First-principles data

Cu2GeSSe2 (No. 36), under biaxial strain of +1.2% in the (010) plane by HSE06 -> theoretical band gap E_g 1.0 eV
CH4 (No. 15), 6 GPa by CHGNet 0.3.0+D3(BJ) (machine-learned potential) (remark: without LO-TO splitting) -> highest Γ-point phonon frequency 2945 1/cm
CdBeSSe (No. 26) by PET-MAD-S 1.6 (machine-learned potential) -> ΔE_f -0.9 eV atom⁻¹
Al4ScSb4P (No. 82) by evGW0@r2SCAN -> theoretical band gap E_g 1.8 eV
PtIrSi (F-43m) by LAK -> V/N 15 A^3/atom
WRu3 (P4/mmm) by r2SCAN+SOC -> ΔE_f 0.1 eV atom⁻¹
AlB2P2Sb (No. 156) by revTPSS -> electron effective mass m* 0.35 m_0
ordered Sc0.5Al0.5N (No. 115), 4 GPa by r2SCAN -> frequency of the lowest Γ-point optical mode (negative values denote imaginary frequencies) 279.9 1/cm, mean κ_lat (T = 300 K) 96.16 W m⁻¹ K⁻¹, lattice thermal conductivity perpendicular to the c axis at room temperature 112.8 W m⁻¹ K⁻¹, lattice contribution to the c-axis thermal conductivity at room temperature 62.77 W m⁻¹ K⁻¹, isotopically pure lattice thermal conductivity κ_pure at room temperature, averaged over x, y and z 96.24 W m⁻¹ K⁻¹